Computed values

1. monoclinic Zn3Au2La2 (space group C2/m): r²SCAN stiffness coefficient c46 -10.7 GPa
2. rhombohedral Mg17YLa (space group R3m): r²SCAN stiffness coefficient c11 84.5 GPa, stiffness coefficient c12 22.2 GPa, stiffness coefficient c13 16.6 GPa, stiffness coefficient c33 86.2 GPa, stiffness coefficient c44 29.9 GPa, stiffness coefficient c14 -2.2 GPa